Calculated properties

compound & case & method & remark & result \\
\hline
hydroxylated hexagonal La2O3(0001), with 10.0 OH per nm² & Cl atom (bonded to 3 La of the surface; accepting an H bond from O) of reacted SiHCl3 (split into Cl2HSi (on O) and Cl (on La)), coverage 0.83 per nm² & r²SCAN ΔSCF on r²SCAN+rVV10 geometries & not checked against measurements; one of several forms of this termination; the surface is metastable, as it has a lower form; other products may be lower & initial-state term of ΔE$_B$(Cl 2p3/2) relative to Cl attached to Si in SiHCl$_3$ gas -3.26 eV \\
hydroxylated monoclinic ZrO2(-111), with 4.5 bridging OH per nm² & Cl atom (bonded to 2 F, and to O of the surface) of intact adsorbed ClF3, coverage 0.75 per nm² & r²SCAN ΔSCF on r²SCAN+rVV10 geometries & not checked against measurements; at best metastable, as a reacted form is lower & Cl 2p3/2 initial-state shift vs. Cl bound to 3 F in ClF$_3$(g) -1.66 eV \\
Ge(100)-(2×1), with one SH and one H on each dimer, and every SH on the same side of the row & Cl atom (in ClMoO2; bonded to Mo) of the adsorbed product of the step S-H* + MoO2Cl2 → S-MoO2Cl* + HCl, coverage 0.78 per nm² & r²SCAN ΔSCF on r²SCAN+rVV10 geometries & not checked against measurements; the product may have lower forms & initial-state term of ΔE$_B$(Cl 2p3/2) relative to Cl attached to Mo in MoO$_2$Cl$_2$ gas -0.38 eV \\
bare, unpassivated NiSi(010) (space group No. 62, Pnma setting, b shortest) & Cl atom (bonded to W) of intact adsorbed WCl5, adsorbed at a surface density of 0.89 × 10¹⁴ per cm² & r²SCAN ΔSCF on r²SCAN+rVV10 geometries & not checked against measurements; the thin slab distorts; the surface is metastable, as it has a lower form; at best metastable, as a reacted form is lower & Cl 2p3/2 BE shift, initial-state part (adsorbate-free surface WF added, reference: Cl bonded to H in gas-phase HCl) -1.03 eV \\